KNaLi2S2 (P4mm), neutral potassium-on-sodium antisite defect (K_Na), 24-atom cell, from the pure elements; DFT (r2SCAN); formation energy E_f: -0.18 eV
La2PtPdP2 (P-6m2), neutral argon at an interstitial site (Ar_i), 24-atom cell, from the pure elements; hybrid DFT (HSE06) (remark: doubtful: it includes the strain energy of another functional's geometry); formation energy E_f: 5.64 eV
Ta2Se9 (P-1), neutral Se vacancy (site 4 of 9), 44-atom cell, Ta-rich; r²SCAN+D3(BJ) (remark: doubtful: the cell, or its vacuum, may be too small for this result); formation energy E_f: 0.06 eV
Mo3SnS6Se2 (P3m1), neutral sulfur vacancy defect (v_S) (site 6 of 6), 36-atom cell, from the pure elements; SG4 (remark: doubtful: it includes the strain energy of another functional's geometry); formation energy E_f: 3.35 eV
ZrTaSeTe3 (P3m1), neutral tantalum-on-zirconium antisite defect (Ta_Zr), 24-atom cell, from the pure elements; rVV10; formation energy E_f: 1.88 eV
Sc4RhPdGa2 (R-3m), neutral gallium-on-scandium antisite defect (Ga_Sc) (next to 4 Ga, 1 Pd and 3 Rh), 32-atom cell, from the pure elements; hybrid DFT (HSE06) (remark: doubtful: it includes the strain energy of another functional's geometry); formation energy E_f: 0.88 eV
NaHCN2 (Pbcm), neutral oxygen at an interstitial site (O_i), 40-atom cell, from the pure elements; DFT-PBEsol; formation energy E_f: -0.40 eV
Sr2Rh5Zn5 (Pmmm), neutral B interstitial, 24-atom cell, from the pure elements; DFT-PBEsol; formation energy E_f: 0.21 eV
K2CdPbO4 (P2/m), neutral xenon at an interstitial site (Xe_i), 32-atom cell, from the pure elements; AM05 (remark: doubtful: it includes the strain energy of another functional's geometry); formation energy E_f: 5.57 eV
Cd4ZnS4Te (Imm2), neutral sulfur vacancy defect (v_S) (site 4 of 4), 30-atom cell, from the pure elements; DFT (r2SCAN); formation energy E_f: 3.18 eV
SrCaPt8B2 (P-31m), neutral platinum vacancy defect (v_Pt) (13-fold site), 36-atom cell, from the pure elements; N12 (remark: doubtful: it includes the strain energy of another functional's geometry); formation energy E_f: 2.06 eV
BaHfAs2 (P6_3/mmc), neutral hafnium self-interstitial (Hf_i), 32-atom cell, from the pure elements; BEEF-vdW (remark: doubtful: it includes the strain energy of another functional's geometry); formation energy E_f: 2.11 eV